{"formula": "a-HfO2 covered by AlPt", "xc": "r2SCAN meta-GGA", "remark": "a learned potential made the glass; this method failed a lab check: effective work function on HfO₂", "effective work function of the metal on the dielectric [eV]": 4.12}